Compound	Space group	Method	Result	expt.
monoclinic Ba₂BiGaO	P2₁/m, No. 11	r2SCAN+rVV10	elastic constant C44 32.5 GPa; elastic constant C55 13.5 GPa; elastic constant C66 22.2 GPa; elastic constant C15 3.6 GPa; elastic constant C25 0.2 GPa; elastic constant C35 5.1 GPa	-
La12MgCu5	Immm	r²SCAN	worst-axis ρ_0λ 37.7 ×10⁻¹⁶ Ω m²	-
monoclinic C₄H₇NO₄ (aminosuccinic acid)	P2₁, No. 4	r2SCAN+rVV10	conduction-band density-of-states effective mass 5.8 m_e; effective density of states for electrons at T = 300 K 3.5e+20 cm⁻³; ΔE to next CB 0.24 eV; hole effective mass m_p* 2.2 m_e; hole density-of-states effective mass 3.4 m_e; VB effective density of states at 300 K 1.6e+20 cm⁻³	-
orthorhombic Ag₅Mg₅Sr₂	Pmmm, No. 47	r²SCAN	formation energy from the elements -0.20 eV/atom	-
tetragonal Ag₂AuSbSe₄	I4̄, No. 82	r2SCAN+rVV10	plasma frequency 0.25 eV; RMS Fermi velocity 2.27 ×10⁵ m/s	-
perovskite sodium trifluoromanganate	-	r2SCAN+U	elastic constant C44 21.6 GPa; elastic constant C55 33.1 GPa; elastic constant C66 27.8 GPa	-
tetragonal BiSeY	P4/nmm, No. 129	r2SCAN+rVV10	B_0 70 GPa	-
tetragonal MnTa₅W₄	P4/mmm, No. 123	r²SCAN	mean net atomic charge of Ta from Bader analysis 0.70 e; mean net atomic charge of W from Bader analysis -0.71 e; mean net atomic charge of Mn from Bader analysis -0.63 e	-
CaC2-type ytterbium dicarbide	-	r²SCAN	density 7.81 g/cm3	density 8.097 g/cm³ (X-ray)
tetragonal Bi₂Cu₂InO₄Se₂	I4/mmm, No. 139	r2SCAN+rVV10	Bi–O nearest-neighbor distance 2.22 Å; In–O nearest-neighbor distance 2.31 Å; Cu–Se nearest-neighbor distance 2.44 Å	-
cubic Ga₂Ni₆Pr₃	Im3̄m, No. 229	r²SCAN	Ni–Ga nearest-neighbor distance 2.50 Å; Pr–Ni nearest-neighbor distance 2.84 Å	-
La2Cu3InGa4	P-4m2	r²SCAN	bare intraband plasma frequency ħω_p 4.64 eV; minimum unscreened plasma energy over polarizations 3.65 eV; lowest bulk plasmon energy 13.24 eV; plasmonic FOM (−Re ε/Im ε) at 633 nm 0.13; α_s (opaque sample) 41 %; visible light transmittance of a 10 nm film 26 %	-
orthorhombic PtRhW	Imm2, No. 44	r²SCAN	elastic constant C11 579 GPa; elastic constant C12 242 GPa; elastic constant C13 125 GPa; elastic constant C22 468 GPa; elastic constant C23 262 GPa; elastic constant C33 512 GPa	-
orthorhombic IrSc₃Si₃	Pnma, No. 62	r²SCAN	elastic constant C44 93.7 GPa; elastic constant C55 96.6 GPa; elastic constant C66 87.6 GPa	-
tetragonal Ba₂In₅Mg₃	P4̄m2, No. 115	r²SCAN	orbital-resolved DOS at E_F for Ba 5d (eV⁻¹ per Ba atom) 0.44; orbital-resolved DOS at E_F for In 5s (eV⁻¹ per In atom) 0.037; orbital-resolved DOS at E_F for In 5p (eV⁻¹ per In atom) 0.50	-
orthorhombic PdSr	Pnma, No. 62	r²SCAN	plasma frequency 1.39 eV; RMS Fermi velocity 3.64 ×10⁵ m/s; λ × ρ_0 110 ×10⁻¹⁶ Ω m²; plasma frequency along the direction where it is lowest 1.29 eV; maximum Drude plasma frequency 1.51 eV; product of bulk resistivity and mean free path (ρ_0λ) along the optimal axis 90.5 ×10⁻¹⁶ Ω m²	-